{"formula": "amorphous indium zinc oxide with an atomic In:Zn ratio of 1:5", "case": "O atom (bonded to 1 In and 3 Zn at 1.94 to 2.17 Å), defect-free, quenched sample 2", "xc": "HSE06 on r²SCAN geometries", "remark": "such values missed their lab check; a learned potential made the glass", "oxygen-17 quadrupolar coupling C_Q [MHz]": -1.19}
{"formula": "amorphous Ga2O3", "case": "O atom (neighbours Ga at 1.84 Å (which has 4 O), Ga at 1.96 Å (5 O), Ga at 2.04 Å (4 O); 2.48 Å from the defect) at an O vacancy (charge 0; the missing O was bonded to 3 Ga; nearest metals Ga at 1.4 Å, Ga at 1.6 Å, Ga at 2.1 Å, Ga at 3.0 Å and Ga at 3.4 Å)", "xc": "DFT (r2SCAN)", "remark": "such values missed their lab check; a learned potential made the glass", "oxygen-17 quadrupolar coupling C_Q [MHz]": 6.05, "EFG tensor asymmetry": 0.84}
{"formula": "amorphous InGaZnO_x (In/Ga/Zn molar ratio 1/3/2)", "case": "O atom (bonded to 2 Ga and 1 Zn at 1.83 to 1.99 Å) (the higher in coupling of 2 such), defect-free, quenched sample 4", "xc": "HSE06 on r²SCAN geometries", "remark": "such values missed their lab check; a learned potential made the glass", "oxygen-17 quadrupolar coupling C_Q [MHz]": 5.49}
{"formula": "amorphous indium zinc oxide with an atomic In:Zn ratio of 1:3", "case": "O atom (bonded to 1 In and 3 Zn; 3.36 Å from the defect) at interstitial H (charge +1; as a hydroxyl; nearest metals Zn at 2.5 Å, In at 2.6 Å, Zn at 2.6 Å, Zn at 2.6 Å and Zn at 2.6 Å)", "xc": "HSE06 on r²SCAN geometries", "remark": "such values missed their lab check; a learned potential made the glass", "oxygen-17 quadrupolar coupling C_Q [MHz]": -3.56}
{"formula": "amorphous indium gallium oxide with an atomic In:Ga ratio of 3:1", "case": "O atom (bonded to 3 In and 1 Ga; 3.57 Å from the defect) at interstitial H (charge +1; as a hydroxyl; nearest metals In at 2.6 Å, In at 2.7 Å, In at 2.8 Å, Ga at 2.9 Å and In at 3.5 Å)", "xc": "HSE06 on r²SCAN geometries", "remark": "such values missed their lab check; a learned potential made the glass; the sign means little, as η is near 1", "oxygen-17 quadrupolar coupling C_Q [MHz]": 2.34}
{"formula": "amorphous InGaZnO_x (In/Ga/Zn molar ratio 1/4/1)", "case": "O atom (bonded to 1 In and 2 Ga; 2.89 Å from the defect) at interstitial H (charge -1; as H on metal; nearest metals Ga at 1.6 Å, Ga at 2.2 Å, Ga at 3.2 Å, Ga at 3.3 Å and In at 3.4 Å)", "xc": "HSE06 on r²SCAN geometries", "remark": "such values missed their lab check; a learned potential made the glass; usually not the lowest form at this charge; includes a lasting rearrangement of the glass", "oxygen-17 quadrupolar coupling C_Q [MHz]": 5.22}
{"formula": "non-crystalline InGaZnO4 formed by cooling at 3 kelvin per picosecond", "case": "O atom (bonded to 3 In and 1 Zn; 3.29 Å from the defect) at interstitial H (charge -1; as H on metal; nearest metals In at 1.8 Å, Ga at 1.9 Å, Ga at 2.5 Å, Ga at 2.8 Å and In at 3.8 Å)", "xc": "HSE06 on r²SCAN geometries", "remark": "such values missed their lab check; a learned potential made the glass; usually not the lowest form at this charge; includes a lasting rearrangement of the glass", "oxygen-17 quadrupolar coupling C_Q [MHz]": -3.10}
{"formula": "amorphous In-Ga-Zn oxide (In:Ga:Zn = 2:2:1)", "case": "O atom (bonded to 2 In and 2 Zn at 1.96 to 2.23 Å), defect-free, quenched sample 5", "xc": "r²SCAN with semicore states", "remark": "such values missed their lab check; a learned potential made the glass", "oxygen-17 quadrupolar coupling C_Q [MHz]": -1.96}
{"formula": "amorphous Ga-Zn oxide (Ga:Zn = 5:1)", "case": "O atom (bonded to 3 Ga; 3.38 Å from the defect) at interstitial H (charge +1; as a hydroxyl; nearest metals Ga at 2.4 Å, Zn at 2.4 Å, Ga at 2.6 Å, Ga at 3.1 Å and Ga at 3.2 Å)", "xc": "LAK on r²SCAN geometries", "remark": "such values missed their lab check; a learned potential made the glass", "oxygen-17 quadrupolar coupling C_Q [MHz]": 5.27}
{"formula": "amorphous indium gallium oxide with an atomic In:Ga ratio of 1:1", "case": "O atom (bonded to 1 In and 3 Ga; 2.46 Å from the defect) at an O vacancy (charge 0; the missing O was bonded to 1 In and 2 Ga; nearest metals Ga at 1.5 Å, Ga at 1.6 Å, In at 2.3 Å, In at 3.5 Å and Ga at 3.6 Å)", "xc": "HSE06 on r²SCAN geometries", "remark": "such values missed their lab check; a learned potential made the glass; includes a lasting rearrangement of the glass", "oxygen-17 quadrupolar coupling C_Q [MHz]": 3.13}
{"formula": "amorphous In-Ga oxide (In:Ga = 1:5)", "case": "O atom (bonded to 3 Ga; 3.73 Å from the defect) at an O vacancy holding one H (charge -1; as H on metal; the missing O was bonded to 3 Ga; nearest metals Ga at 1.6 Å, In at 1.8 Å, Ga at 2.1 Å, Ga at 3.1 Å and Ga at 3.4 Å)", "xc": "DFT (r2SCAN)", "remark": "such values missed their lab check; a learned potential made the glass; metals trap two of the electrons, and in HSE06 such forms are almost never as stable as charge +1", "oxygen-17 quadrupolar coupling C_Q [MHz]": 6.59, "EFG tensor asymmetry": 0.21}
{"formula": "amorphous InGaZnO_x (In/Ga/Zn molar ratio 2/1/1)", "case": "O atom (bonded to 4 In; 2.67 Å from the defect) at interstitial H (charge -1; as H on metal; nearest metals In at 1.8 Å, Zn at 2.0 Å, In at 2.8 Å, In at 2.9 Å and Ga at 2.9 Å)", "xc": "HSE06 on r²SCAN geometries", "remark": "such values missed their lab check; a learned potential made the glass; usually not the lowest form at this charge", "oxygen-17 quadrupolar coupling C_Q [MHz]": -1.07}
{"formula": "amorphous InGaZnO_x (In/Ga/Zn molar ratio 5/1/3)", "case": "O atom (bonded to 2 In and 2 Zn; 3.25 Å from the defect) at an O vacancy holding one H (charge +1; as H on metal; the missing O was bonded to 2 In and 2 Zn; nearest metals Zn at 1.7 Å, In at 2.5 Å, In at 2.7 Å, Zn at 2.8 Å and Ga at 3.1 Å)", "xc": "HSE06 on r²SCAN geometries", "remark": "such values missed their lab check; a learned potential made the glass; includes a lasting rearrangement of the glass", "oxygen-17 quadrupolar coupling C_Q [MHz]": 2.51}
{"formula": "amorphous In-Ga-Zn oxide (In:Ga:Zn = 1:1:4)", "case": "O atom (bonded to 1 In and 3 Zn at 2.00 to 2.15 Å), defect-free, quenched sample 2", "xc": "HSE06 on r²SCAN geometries", "remark": "such values missed their lab check; a learned potential made the glass; the sign means little, as η is near 1", "oxygen-17 quadrupolar coupling C_Q [MHz]": 2.34}
{"formula": "amorphous indium zinc oxide with an atomic In:Zn ratio of 5:1", "case": "O atom (bonded to 2 In and 1 Zn; to 3 In and 1 Zn without the defect; 3.23 Å from the defect) at interstitial H (charge +1; as a hydroxyl; nearest metals Zn at 2.2 Å, In at 2.5 Å, In at 2.5 Å, Zn at 2.7 Å and In at 2.8 Å)", "xc": "LAK on r²SCAN geometries", "remark": "such values missed their lab check; a learned potential made the glass", "oxygen-17 quadrupolar coupling C_Q [MHz]": 4.13}
{"formula": "amorphous InGaZnO_x (In/Ga/Zn molar ratio 1/1/2)", "case": "O atom (bonded to 1 In and 3 Zn; 3.58 Å from the defect) at interstitial H (charge -1; as H on metal; nearest metals Zn at 1.7 Å, In at 1.9 Å, Zn at 2.3 Å, Zn at 2.9 Å and Ga at 3.1 Å)", "xc": "HSE06 on r²SCAN geometries", "remark": "such values missed their lab check; a learned potential made the glass; usually not the lowest form at this charge; includes a lasting rearrangement of the glass", "oxygen-17 quadrupolar coupling C_Q [MHz]": 0.98}